DFT (PBEsol) run on ZrTiSi4 [Amm2], at 12 GPa finished: a-axis length = 3.542 Å, lattice parameter b = 3.521 Å, c = 13.50 Å, density = 4.960 g/cc, average nearest-neighbor distance = 2.480 Å, shortest center-to-vertex distance in the Zr coordination polyhedron = 2.603 Å
DFT (PBE) run on ordered Sc0.5Al0.5N [P4/mmm, tetragonal] finished: density = 4.086 g/cc, average nearest-neighbor distance = 2.162 Å, a-axis length = 3.058 Å, c = 4.343 Å, average distance from the Al site to its 6 nearest neighbors = 2.165 Å
MACE-MPA-0 (machine-learned potential) run on LiAuB2C2 [P-3m1, trigonal] (remark: doubtful: it relaxed to a cell whose proportions differ from the given one's by over 8%) finished: Hill-averaged shear modulus GH = 29.17 GPa, Young's modulus (Voigt–Reuss–Hill average) = 77.08 GPa, elastic constant C11 = 293.4 GPa, elastic constant C12 = 120.2 GPa, elastic constant C13 = 10.72 GPa, elastic constant C33 = 47.70 GPa
PBE+D3(BJ) run on CdI2-type HfSe2, -3% biaxial strain in the (0001) plane, other dimensions held finished: E_strain = 21.75 meV/atom, average in-plane normal stress (+ tensile, − compressive) = -4.385 GPa
DFT (PBEsol) run on Ti2W2VN5 [I4mm, tetragonal] finished: DOS near EF (about ±0.2 eV) = 0.483 states/eV per atom
AM05 run on RbKCa2F6 [Fm-3m, cubic], +3% uniaxial strain along [001] finished: calculated bandgap energy = 6.39 eV
HSE06@PBE run on ZnGe2HfO5 [P3m1, trigonal] (remark: doubtful: the step to a band edge, which was taken from another method's bands, may not hold here) finished: calculated smallest direct gap = 1.958 eV
DFT-LDA run on InB3N4 [Pmm2] finished: DOS near EF (about ±0.2 eV) = 0.121 states/eV per atom